Task: estimate the PET-OMat-S (machine-learned potential) result for rhombohedral Rh2Cu2Zn in R-3m.
Answer: bulk modulus 161 GPa

Task: estimate the SOGGA11 result for hexagonal LiCa2AgP2 in P-6m2.
Answer: bulk modulus 51 GPa

Q: What does PET-OMat-S (machine-learned potential) give for tetragonal Nb2CoZn in P4/mmm?
A: The bulk modulus is 143 GPa.

Q: What does optB88-vdW give for D022 zirconium trialuminide in I4/mmm?
A: The bulk modulus is 95 GPa.